Computed values

crystal, case, functional, shortest N_ads–Zr_surf bond distance [Å], largest change in N-O bond length on adsorption [Å]
"NO adsorbed on hydroxylated monoclinic ZrO2(-111), with 4.5 bridging OH per nm²", "coverage 0.75 per nm², intact", r2SCAN+rVV10, 2.52, -0.002